Computed values

We ran SOGGA on Gd₂Ni₈PbGe (space group Immm) and found that its density of states within about 0.4 eV of the Fermi energy is 0.778 states/eV per atom, its spin polarization P close to the Fermi level is 0.58 % and its highest spin magnetic moment among all atomic sites is 6.803 Bohr magnetons.
We ran LDA on Al₂In₄N₃As₃ (space group Amm2) and found that its density of states within about 0.4 eV of the Fermi energy is 0.162 states/eV per atom.
We ran BEEF-vdW on Nb₃As₂ (space group P4/m) and found that its density of states within about 0.4 eV of the Fermi energy is 0.601 states/eV per atom.
We ran r²SCAN on Ni12AlAgCu2 (space group P-1) (+3% biaxial strain in the (010) plane) and found that its density of states within about 0.4 eV of the Fermi energy is 0.975 states/eV per atom, its spin polarization P close to the Fermi level is -63.46 %, its highest spin magnetic moment among all atomic sites is 0.709 Bohr magnetons, its energy relative to the unstrained structure is 14.40 meV per atom and its mean biaxial stress (tension positive) is 6.531 GPa.
When FeCo₃Pd₄Ni₆ (space group Pm) is calculated with GGA-PBEsol, the density of states within about 0.4 eV of the Fermi energy is 1.261 states/eV per atom, the spin polarization P close to the Fermi level is -64.50 % and the highest spin magnetic moment among all atomic sites is 2.832 Bohr magnetons.
When Al₃B₃N₄As₂ (space group P3m1) (-1.5% equibiaxial strain in (0001), other strain components zero) is calculated with rSCAN, the density of states within about 0.4 eV of the Fermi energy is 0.093 states/eV per atom.
When Co₂NiGa (space group P4/mmm) (↑↑↓↓ spin order) is calculated with LDA, the density of states within about 0.4 eV of the Fermi energy is 1.470 states/eV per atom, the highest spin magnetic moment among all atomic sites is 0.954 Bohr magnetons and the relative energy vs. the run started with all spins parallel is 27.68 meV per Co atom.
When W₅AlN₆ (space group P3m1) is calculated with HISS+SOC, the density of states within about 0.4 eV of the Fermi energy is 0.402 states/eV per atom.
When Sc₃SnO₂ (space group P6₃/mmc) (+0.75% shear, axes [0001] and [11̄00]) is calculated with r²SCAN, the density of states within about 0.4 eV of the Fermi energy is 0.460 states/eV per atom, the energy relative to the unstrained structure is 0.217 meV per atom and the tangential stress is 0.638 GPa.
We ran GGA-PBEsol on Nb₄Co₃Ni₃Cu₂ (space group Pm) ((001) plane strained biaxially by +1.6%) and found that its density of states within about 0.4 eV of the Fermi energy is 1.274 states/eV per atom, its energy relative to the unstrained structure is 8.100 meV per atom and its mean biaxial stress (tension positive) is 6.324 GPa.
We ran r²SCAN on D024 TiPt3 (space group P63/mmc) (+1% biaxial strain in the (10-10) plane) and found that its density of states within about 0.4 eV of the Fermi energy is 0.511 states/eV per atom, its energy relative to the unstrained structure is 4.133 meV per atom and its mean biaxial stress (tension positive) is 4.338 GPa.
When TaW₃Te₈ (space group P6̄m2) is calculated with r²SCAN+rVV10 (remark: doubtful), the density of states within about 0.4 eV of the Fermi energy is 0.253 states/eV per atom.